formula  space group  case  method  remark  result
amorphous ternary oxide containing indium and gallium in a mole ratio of 2 to 1  -  Ga atom (bonded to 4 O at 1.76 to 1.95 Å), defect-free, melt-quenched sample 7  LAK on r2SCAN geometries  such values missed their lab check; a learned potential made the glass  quadrupole coupling C_Q of ⁷¹Ga -26.9 MHz
gas-phase proton-transfer reaction GeH(NH2)3 + NH3 → Ge(NH2)4 + H2  -  -  transition-state theory with Eckart tunneling on CCSD(T)//ωB97X-D3(BJ)  the same calculation in ωB97M-V missed its lab check on rates; its basis overbinds saddles with such heavy atoms, so the barrier is probably too low  log10 of the rate constant in cm³ molecule⁻¹ s⁻¹ (100 °C, high-pressure limit) -36.9; log10 of the rate constant in cm³ molecule⁻¹ s⁻¹ (200 °C, high-pressure limit) -32.2; log10 of the rate constant in cm³ molecule⁻¹ s⁻¹ (300 °C, high-pressure limit) -29.0; log10 of the rate constant in cm³ molecule⁻¹ s⁻¹ (400 °C, high-pressure limit) -26.8
amorphous ternary oxide containing indium and gallium in a mole ratio of 1 to 5  -  O atom (neighbours Ga at 1.88 Å (which has 4 O), Ga at 1.91 Å (5 O), Ga at 2.07 Å (5 O)), sample 3, generated by quenching, no defect introduced, smeared by 1 eV, energy axis anchored to the peak position measured for ZnO  LAK with a full core hole on r2SCAN geometries  not checked against measurements; a learned potential made the glass  peak cross-section of the O K-edge absorption (1st of 3 peaks) 1.36 Mb; peak cross-section of the O K-edge absorption (2nd of 3 peaks) 0.71 Mb; peak cross-section of the O K-edge absorption (3rd of 3 peaks) 0.41 Mb
clean rutile GeO2(110) slab  -  ordered monolayer of the thiol C4H10S (R-SH → RS* + H*, R = butyl, H* on a surface anion), surface density 3.74 molecules per nm², 2 in each cell  rev-vdW-DF2  not checked against measurements; sensitive to the slab's thickness  reaction energy per molecule (from the uncoated surface and the gas, negative if favourable) -1.44 eV; reaction energy per area (from the uncoated surface and the gas, negative if favourable) -5.4 eV/nm²
gas-phase oxidative addition Ir(hfac)(CO)2 + CH3OH → IrH(CH3O)(hfac)(CO)2  -  hfac: hexafluoroacetylacetonate  transition-state theory with Eckart tunneling on r2SCAN-D4//ωB97X-D3(BJ)  the same calculation in ωB97M-V missed its lab check on rates; may be far slower at low pressure  log10 of the rate constant in cm³ molecule⁻¹ s⁻¹ (100 °C, high-pressure limit) -32.0; log10 of the rate constant in cm³ molecule⁻¹ s⁻¹ (200 °C, high-pressure limit) -28.4; log10 of the rate constant in cm³ molecule⁻¹ s⁻¹ (300 °C, high-pressure limit) -25.9; log10 of the rate constant in cm³ molecule⁻¹ s⁻¹ (400 °C, high-pressure limit) -24.2
clean Pd(111)  -  N atom (in C2H6N; bonded to 2 C, and to 2 Pd of the surface) of the adsorbed product of the step Ti(NMe2)4 → Ti(NMe2)3* + NMe2*, areal coverage of 0.95 per square nanometer  RPBE ΔSCF on r2SCAN+rVV10 geometries  not checked against measurements; the product may have lower forms  core-level N 1s binding-energy shift (relative to N bonded to 2 C and Ti in gaseous Ti(NMe2)4, after adding the adsorbate-free surface's work function) 0.22 eV
an O vacancy with added 2 H near the interface of orthorhombic HfO2(100) on amorphous SiO2  -  0.7 Å into the orthorhombic HfO2 from interface 1  HSE06 hybrid DFT  one site in one model  net spin moment (charge state +1) 1 μB; largest Hirshfeld spin of one atom, on Hf (charge state +1) 0.36 μB
bare TiC(100) surface  -  ordered monolayer of the carboxylic acid C13H26O2 (R-COOH → RCOO* + ½ H2, R = dodecyl), surface density 5.36 molecules per nm², 1 in each cell  r2SCAN+rVV10 on rev-vdW-DF2 geometries  not checked against measurements  reaction energy per molecule (from the uncoated surface and the gas, negative if favourable) -1.94 eV; work function of the uncoated surface 4.54 eV
the reaction CFO* → CF* + O* on Ru(0001) precovered with 9.8 O per nm²  -  1.02 nm² cell  rev-vdW-DF2  not checked against measurements  reaction energy (each species adsorbed separately) 0.09 eV
intermediate of the gas-phase ligand exchange Pt(CH3)3Cp + Zn(C2H5)2 → Pt(C2H5)(CH3)2Cp + Zn(C2H5)(CH3)  -  2S+1 = 1, both reactant-side and product-side bonds present  ωB97X-D3(BJ)  -  entropy at 298 K and 1 bar relative to the separated reactants -206.2 J/(mol K); Pt-Zn distance (additional bond between the two reactants) 2.47 Å; Pt-Zn Mayer bond order (additional bond between the two reactants) 0.20; Pt-C distance (additional bond between the two reactants) 2.49 Å; Pt-C Mayer bond order (additional bond between the two reactants) 0.17; Pt-H distance (additional bond between the two reactants) 2.05 Å
Mo(CO)6 adsorbed on Mo/Si-terminated tetragonal MoSi2(110)  -  -  rev-vdW-DF2  -  shortest bond from adsorbate C to surface Mo 2.33 Å; shortest bond from adsorbate O to surface Mo 2.27 Å; longest Mo-C bond length within the adsorbate 2.12 Å; longest C-O bond length within the adsorbate 1.21 Å
amorphous ternary oxide containing indium and zinc in a mole ratio of 2 to 1  -  O atom (of a hydroxyl; neighbours Zn at 1.98 Å (which has 4 O), In at 2.23 Å (6 O), In at 2.27 Å (6 O); H at 0.969 Å; 0.97 Å from the defect) at an O vacancy holding two H (charge +2; as one H on metal and a hydroxyl; the missing O was bonded to 3 In and 1 Zn; nearest metals In at 2.1 Å, In at 2.1 Å, In at 2.6 Å, Zn at 2.9 Å and In at 3.2 Å)  r2SCAN ΔSCF  a learned potential made the glass; without the cell's charged background, about 0.2 eV higher per unit of positive charge  core-level O 1s binding-energy shift (relative to its element's mean in the defect-free film) 2.04 eV
ordered Hf0.5Zr0.5O2  Pc, no. 7  defect pair of substitutional tungsten on the hafnium site and substitutional yttrium on the hafnium site, polar orthorhombic phase, Hf and Zr in alternate (001) planes, charge 0, spin 1/2, about C1 symmetry, nucleus: O with 1 W at 2.00 Å, 2 Zr at 2.15 to 2.27 Å and 1 Hf at 2.36 Å, 2.0 Å from the atom with the most spin  PBEsol on HSE06 geometries  -  isotropic ¹⁷O hyperfine coupling a 1.98 MHz; axial ¹⁷O hyperfine coupling b (A∥ = a + 2b) -3.86 MHz; quadrupole coupling eQVzz/h of ¹⁷O -2.44 MHz; net spin on the atom (in its Voronoi cell) 0.030 electrons
zinc-blende gallium monophosphide  F-43m, no. 216  defect pair of substitutional nitrogen on the phosphorus site and substitutional silicon on the gallium site, charge 0, spin 1/2, about Cs symmetry, nucleus: Ga with 4 P at 2.36 to 2.38 Å, 7.37 Å from the atom with the most spin, mean of 2 alike  DD-PBE0 on HSE06 geometries  probably depends on the cell's size; the isotropic part lacks core polarization  isotropic ⁶⁹Ga hyperfine coupling a 118 MHz; axial ⁶⁹Ga hyperfine coupling b (A∥ = a + 2b) 2.63 MHz
amorphous In-Ga-Zn oxide (In:Ga:Zn = 2:1:2)  -  O atom (bonded to 1 In and 3 Zn at 1.92 to 2.13 Å), defect-free, quenched sample 5  LAK on r2SCAN geometries  such values missed their lab check; a learned potential made the glass  quadrupole coupling C_Q of ¹⁷O -1.87 MHz
non-crystalline CaMgSi2O6  -  reaction Ca-O + NH3 → Ca-NH2 + H-O of one molecule with one Ca-O bond, representative site with a 2.44 Å Ca–O bond, target Ca bound to 5 O, leaving O bound to 1 Si, 1 Mg and 2 Ca inclined at 90°, 95° and 123° to the bond  r2SCAN+rVV10  not checked against measurements; a learned potential made the glass; the search is unsure in glasses with a metal  energy of the molecule beside the bond before it reacts (relative to the free gas and the empty glass) 0.28 eV